Computed values

triclinic Na2TlTiBr6 (space group P1) by r2SCAN+U+rVV10 => magnitude of the Ti spin magnetic moment with spin-orbit coupling 0.89 Bohr magnetons, spin contribution to the total magnetic moment with SOC 1.00 μB per formula unit
orthorhombic MnTaTe2 (space group Cmce) by r2SCAN+rVV10 => magnitude of the Mn spin magnetic moment with spin-orbit coupling 3.28 Bohr magnetons, magnitude of the Ta spin magnetic moment with spin-orbit coupling 0.44 Bohr magnetons
monoclinic NaGa2UI8 (space group P2/m) by r2SCAN+U => magnitude of the U spin magnetic moment with spin-orbit coupling 2.08 Bohr magnetons
tetragonal Fr2RbPdF6 (space group I4/mmm) by r2SCAN => magnitude of the Pd spin magnetic moment with spin-orbit coupling 0.60 Bohr magnetons